First-principles data

| compound | symmetry | case | method | net spin moment of the cell [μB] | largest spin moment on one atom [μB] |
|---|---|---|---|---|---|
| tetragonal silicon(IV) sulfide | I-42d | Si-site Pd, 1 out of 8 | PBEsol | 2 | 0.521 |